formula	space group	system	theory	density of states within about 0.2 eV of the Fermi level [states/eV per atom]	energy relative to the unstrained cell [meV/atom]	mean in-plane stress, positive in tension [GPa]
MoNbRu4Ti2	Pmmm	-2.4% (100) biaxial strain	PBE	0.850	21.21	-9.275